Calculated properties

single Fe atom on freestanding pristine monolayer InSe, at the transition state for passing through by r2SCAN+rVV10 -> energy penalty for distorting the sheet 1.65 eV
fluorinated α-Al2O3(0001), with 15.3 bridging F per nm², etch step *AlF3 + HF(g) → *AlF3-F + H (on 1 O) (HF splitting its H-F bond), 1.37 nm² cell by RPBE//r2SCAN+rVV10 (remark: not checked against measurements; a lower path may exist; a surface atom is also pulled from its site) -> activation energy from the adsorbed state 4.35 eV, ΔETS vs. isolated reactants 4.37 eV
free-electron attachment to gas-phase In(OAc) producing the atomic indium anion and neutral OAc by ωB97M-V//ωB97X-D3(BJ) (remark: not checked against measurements; an atom's spin-orbit lowering may be too small) -> thermochemical reaction threshold ΔE(0 K) 4.18 eV
amorphous TiO2 with 4.1 OH per 100 Å² of surface, inhibitor layer of butylphosphonic acid (bound by BuPO3H2 + OH* → PC4H10O3* + H2O), 1.46 nm² cell by optB88-vdW//r2SCAN+rVV10 (remark: r2SCAN+rVV10 missed its lab check on layers' densities and losses; one patch of a glass that a learned potential made) -> stepwise reaction energy per added molecule for a coverage increase from 0 to 0.7 molecules/nm² -1.51 eV, stepwise reaction energy per added molecule for a coverage increase from 0.7 to 1.4 molecules/nm² -1.34 eV, stepwise reaction energy per added molecule for a coverage increase from 1.4 to 2 molecules/nm² -1.20 eV, stepwise reaction energy per added molecule for a coverage increase from 2 to 2.7 molecules/nm² -1.71 eV, stepwise reaction energy per added molecule for a coverage increase from 2.7 to 3.4 molecules/nm² -1.23 eV, stepwise reaction energy per added molecule for a coverage increase from 3.4 to 4.1 molecules/nm² -0.12 eV
polar orthorhombic HfO2 (Pca2_1), N_O–Va_O complex, in its lowest form at each charge by hybrid DFT (HSE06) (remark: the supercell may bias an open shell's anisotropy; a charge isn't stable at this strain; not checked against measurements) -> ΔE_form (+2% biaxial strain, (001) plane, q = 0) 64 meV
gas-phase reaction CI4 → CI3 + I by a collision-limit estimate on ωB97M(2)//PBE0-D3(BJ) (remark: not checked against measurements) -> log10(k∞,max/s⁻¹) at 200 °C -0.2, log10(k∞,max/s⁻¹) at 300 °C 2.9, log10(k∞,max/s⁻¹) at 400 °C 5.1
low-density amorphous InGaZnO4 (5.24 g/cm³), In atom (neighbours O at 2.15, 2.23, 2.25, 2.30 and 2.47 Å; H at 1.75 Å; nearest metal Zn at 2.96 Å; 1.75 Å from the defect) at interstitial H (charge -1; as H on metal; nearest metals In at 1.7 Å, Ga at 2.7 Å, Zn at 3.0 Å, Zn at 3.3 Å and Ga at 3.5 Å) by LAK ΔSCF on r2SCAN geometries (remark: not checked against measurements; a learned potential made the glass; usually not the lowest form at this charge; without the cell's charged background, about 0.2 eV higher per unit of positive charge) -> In 3d core-level binding energy shift relative to the In average in the defect-free film -0.08 eV
pseudomorphic Ni on Ti(0001) by DFT-PBEsol (remark: the same calculation in r2SCAN+rVV10 missed its lab check on wetting; the slab's magnetism may be an artefact) -> energy cost per film atom of growing monolayer 1 from strain-free bulk metal (negative when wetting is favoured) -0.31 eV, energy change per atom on transferring metal from its unstrained bulk to monolayer 2 0.87 eV, energy change per atom on transferring metal from its unstrained bulk to monolayer 3 0.41 eV, surface energy change Δγ at 1 ML, with the film metal referenced to its bulk -0.68 J m⁻², binding energy per atom of the first monolayer relative to free atoms (positive = bound) 5.77 eV, burial energy per atom of the first monolayer, below the substrate's top layer 0.21 eV